DFT results

Task: estimate the DFT-HSE06 result for an yttrium–hydrogen defect pair (Y_Zr–H_i) in ZrSiO4 (I4_1/amd) (charge -1, spin 1/2, about C1 symmetry, nucleus: O with 1 Si at 1.61 Å and 2 Zr at 2.16 to 2.20 Å, 2.16 Å from the atom with the most spin) (remark: this charge is never the stable one).
Answer: principal ¹⁷O hyperfine value (smallest in size) 1.43 MHz, principal ¹⁷O hyperfine value (middle in size) 7.45 MHz, principal ¹⁷O hyperfine value (largest in size) 7.86 MHz and core-polarization part of the isotropic ¹⁷O hyperfine coupling 0.79 MHz

Q: What does r2SCAN+rVV10 give for the etch step (*Si)2(*SiCl)SiCl → the surface without it + SiCl2(g) (SiCl2 leaving, with its neighbour's Cl; doped with As; As in place of a subsurface Si, two bonds from the site) on Si(100)-(2×1), with one Cl on each dimer atom (1.18 nm² cell) (remark: a state is metallic, and so sensitive to the k-mesh; for the first to leave a perfect terrace; for very heavy doping, and the dopant's effect is uncertain by about 0.1 eV)?
A: The zero-point correction to the reaction energy (to the separated products) is -0.13 eV.